DFT results

According to r2SCAN, AgCuInTe₃ (#8) has an avg. NN distance at the Cu site (4 neighbors) of 2.561 Å. According to r2SCAN, CuScAlSe₂Te₂ (#5) has an avg. NN distance at the Cu site (4 neighbors) of 2.485 Å. At the PBEsol level, CuSn₂Sb₃ (#8) shows an avg. NN distance at the Cu site (4 neighbors) of 2.518 Å. At the r²SCAN+D3(BJ) level, CuO₂F (#20) (in the AuO₂F lattice) (remark: doubtful) shows an avg. NN distance at the Cu site (4 neighbors) of 1.928 Å.